First-principles data

Task: estimate the DFT-LDA result for tetragonal CsRb3I2Br2 [I4/mmm].
Answer: Hill shear modulus 6.64 GPa, polycrystalline Young's modulus (Hill) 17.52 GPa, elastic constant C11 40.77 GPa, elastic constant C12 3.43 GPa and elastic constant C13 3.65 GPa

When GeO2 (P42/mnm) is measured, the bulk modulus is 250 GPa (rutile type).
Task: estimate the GGA-PBEsol result for rutile germanium dioxide.
Answer: bulk modulus B 229 GPa

Task: estimate the PET-OMAD-S (machine-learned potential) result for trigonal Ga3NPAs [P3m1].
Answer: Hill shear modulus 42.38 GPa, polycrystalline Young's modulus (Hill) 109.6 GPa, elastic constant C11 142.0 GPa, elastic constant C12 60.83 GPa, elastic constant C13 50.13 GPa and elastic constant C33 191.9 GPa

Task: estimate the HSE03 result for trigonal AlBP2 [P3m1].
Answer: calculated smallest direct gap 1.815 eV

Q: What does GGA-PBEsol give for orthorhombic MgPbS2 [Pmmn] (-1% uniaxial strain along [100])?
A: The V/N is 21.6 Å^3/atom.

Task: estimate the PBE+D3 result for BC2N [Pmm2] (+4.5% uniaxial strain along [010]).
Answer: energy relative to the unstrained structure 29.15 meV/atom and applied uniaxial stress (σ > 0 for tension) 34.06 GPa

Experimentally, NbC (Fm-3m) has a formation enthalpy of -0.729 eV/atom (cubic).
Q: What does GGA-PBEsol give for rock salt niobium carbide?
A: The formation enthalpy is -0.64 eV atom⁻¹.

Task: estimate the r2SCAN meta-GGA result for tetragonal Zr2CN [P4/mmm] (+3% uniaxial strain along [001]).
Answer: average DOS within approximately ±0.2 eV of the Fermi level 0.245 states/eV per atom, mean magnitude of the group velocity on the Fermi surface 8.338 10⁵ m/s, energy relative to the unstrained structure 14.91 meV/atom and applied uniaxial stress (σ > 0 for tension) 12.11 GPa